Calculated properties

| Formula | System | Theory | Remark | Result |
|---|---|---|---|---|
| bare Ru(0001) | reaction C3H8ClSi* + H2 → SiMe3Cl + H* at a full inhibitor layer of chlorotrimethylsilane (bound by SiMe3Cl → SiC3H8Cl* + ½ H2; 1.9 per nm²), 1.57 nm² cell | r2SCAN+rVV10 | this method missed its lab check on layers' densities and losses; some of the layer's molecules broke further as it was packed; the reference surface relaxed to a lower form; the surface rearranged as it relaxed | reaction energy (from the separated reactants to the separated products) -0.02 eV; reaction energy (from the separated reactants to the separated products, with the surface annealed) -0.45 eV |
| the reaction Mo((CH3)3CN)2(N(CH3)2)2(g) + 6 O2(g) → Mo(s) + 12 CO(g) + 15 H2(g) + 2 N2(g) | - | RPBE//rev-vdW-DF2 | this method missed its lab check, putting depositions too far uphill | electronic reaction energy -5.48 eV; reaction free energy with each gas at 1 bar (200 °C) -23.46 eV; reaction free energy with each gas at 1 bar (300 °C) -26.45 eV; reaction free energy with each gas at 1 bar (400 °C) -29.48 eV |
| bare monoclinic HfO2(-111) | surface O atom (bonded to 2 Hf, and to Mo of the adsorbate; 0.2 Å above the adsorbate-free surface's top heavy atom) beside reacted MoF6 (split into F5Mo (on Hf and O) and F (on Hf)), coverage 0.76 per nm² | HSE06 ΔSCF on r2SCAN+rVV10 geometries | its lab check passed, but had no case like this; other products may be lower; less sure, as electrons probably drifted into a level that the hole pulls down | core-level O 1s binding energy (from the vacuum level of the adsorbate-free surface, calibrated to one measured line) 537.24 eV; core-level O 1s binding-energy shift (relative to the substrate's own line) 1.75 eV |
| aqueous conversion of [B(C4H4O6)(OH)] (trigonal planar, singlet, ligand bound by 2 alcohol O, protonated at carboxyl O ×2) to [B(C4H4O6)(OH)(H2O)] (tetrahedral, singlet, ligand bound by 1 alcohol O and 1 carboxyl O, protonated at alcohol O and carboxyl O) | balanced by liquid water; ligand, in any protonation state: L-tartrate | ωB97M-V/SMD//B3LYP-D4 with no outer waters | not checked against measurements | standard Gibbs energy change at 25 °C 7.3 kJ/mol |
| methylated amorphous SiO2 with 2.8 Si-CH3/nm² and 1.4 OH/nm² (model of SiOCH) | reaction O-H* + MoCl5 → O-MoCl4* + HCl, 1.45 nm² cell, gas at 10 Pa | transition-state theory on optB88-vdW//r2SCAN+rVV10 | r2SCAN+rVV10 missed its lab check on sticking probabilities; one patch of a glass that a learned potential made; the slab may have a lower form | log10 of the net rate per site in s⁻¹, ignoring competing reactions (150 °C) 2.5; log10 of the net rate per site in s⁻¹, ignoring competing reactions (250 °C) 1.8; log10 of the net rate per site in s⁻¹, ignoring competing reactions (350 °C) 1.4; log10 of the net rate per site in s⁻¹, ignoring competing reactions (450 °C) 1.0 |
| tetragonal perovskite PbTiO3 | Ta_Ti defect | r2SCAN | - | distance from the Ta atom to its nearest neighbour, O (charge 0) 1.85 Å; displacement of the Ta atom from the lattice site (charge 0) 0.15 Å |
| amorphous InGaZnO4 (cooled at 270 K/ps) | O atom (bonded to 1 In and 2 Ga; 3.48 Å from the defect) at an O vacancy (charge +2; the missing O was bonded to 3 In; nearest metals In at 2.3 Å, In at 2.5 Å, In at 2.7 Å, In at 3.2 Å and Ga at 3.5 Å) | HSE06 on r2SCAN geometries | such values missed their lab check; a learned potential made the glass | quadrupole coupling C_Q of ¹⁷O 5.22 MHz |
| gas-phase reaction Ta(OEt)5 → Ta(OH)(OEt)4 + C2H4 | - | PBE0-D3(BJ) | not checked against measurements | reaction enthalpy at 298 K 75.8 kJ/mol; reaction entropy at 298 K and 1 bar 165 J/(mol K) |
| amorphous In-Zn-O with In:Zn = 1:1 | O atom (neighbours In at 2.06 Å (which has 5 O), In at 2.14 Å (5 O), In at 2.19 Å (6 O); 3.16 Å from the defect) at an O vacancy (charge 0; the missing O was bonded to 3 In and 1 Zn; nearest metals In at 2.0 Å, In at 2.4 Å, Zn at 2.6 Å, In at 2.8 Å and Zn at 3.4 Å), 1 eV broadening, energy scale calibrated to ZnO's measured peak | LAK with a full core hole on r2SCAN geometries | not checked against measurements; a learned potential made the glass | peak cross-section of the O K-edge absorption (1st of 3 peaks) 0.92 Mb; peak cross-section of the O K-edge absorption (2nd of 3 peaks) 0.75 Mb; peak cross-section of the O K-edge absorption (3rd of 3 peaks) 0.39 Mb |
| gas-phase reaction CH3CH2OH → C2H4 + H2O | - | RPBE//PBE0-D3(BJ) | not checked against measurements | reaction enthalpy at 298 K 34.2 kJ/mol |
| (2×1)-reconstructed Si(100) with OH/H-capped dimers (one of each per dimer), every OH on the same side of the row | etch step (*Si)2(*SiH)Si(OH) + HF(g) → (*Si)2SiF(OH) + *SiH2 (HF breaking the Si-Si dimer bond), 1.18 nm² cell | transition-state theory on r2SCAN+rVV10 | this method missed its lab check on barriers; a higher saddle may lie on the way; a lower path may exist | log10 of the rate of crossing the barrier in s⁻¹ (from the gas at 1 Torr, per free site, 250 °C) -6.8; log10 of the rate of crossing the barrier in s⁻¹ (from the gas at 1 Torr, per free site, 600 °C) -2.8; log10 of the rate constant of crossing the barrier in s⁻¹ (from the adsorbed state, 25 °C) -15.4; log10 of the rate constant of crossing the barrier in s⁻¹ (from the adsorbed state, 250 °C) -3.1; log10 of the rate constant of crossing the barrier in s⁻¹ (from the adsorbed state, 600 °C) 3.5 |
| pristine TiN (100) facet | surface Ti atom (bonded to 5 N and H; 0.1 Å below the adsorbate-free surface's top heavy atom) beside intact adsorbed SiHCl3, coverage 0.86 per nm² | RPBE ΔSCF on r2SCAN+rVV10 geometries | its lab check passed, but had no case like this; at best metastable, as a reacted form is lower | core-level Ti 2p3/2 binding-energy shift (relative to the substrate's own line) -0.03 eV |